Calculated properties

r2SCAN+rVV10 gives SiO(OH)F (space group P212121) a crystallographic density Dx of 2.39 g/cc, a signed distance to the hull of all other phases (positive above) of 36 meV per atom and a cohesion energy of 5.28 eV/atom.

r2SCAN+U predicts that Ba2EuNiTa2O9 (space group #164) has a crystallographic density Dx of 8.25 g/cc and a signed distance to the hull of all other phases (positive above) of 30 meV per atom.

DFT (PBE) predicts that CdMnO3 (cadmium manganese oxide) (space group #227) has a crystallographic density Dx of 6.09 g/cc, a signed distance to the hull of all other phases (positive above) of 167 meV per atom and a cohesion energy of 4.11 eV/atom.

r2SCAN+rVV10 predicts that ZnSi4P4Br2 (space group #6) has a crystallographic density Dx of 3.22 g/cc, a signed distance to the hull of all other phases (positive above) of 74 meV per atom and a cohesion energy of 3.80 eV/atom.